Computed values

rev-vdW-DF2//r2SCAN+rVV10 gives the removal of one surface atom as SiCl(g) on Si(100)-(2×1) with mixed OH/H termination (one OH and one H on every dimer, all OH on a common side of the row) in which 0.8 OH/nm² have been swapped for Cl (lateral cell area of 1.18 nm²) (remark: not checked against measurements; an upper bound) an energy required for removal at the least strongly held site found, any ligands being taken from the surface of 5.74 eV.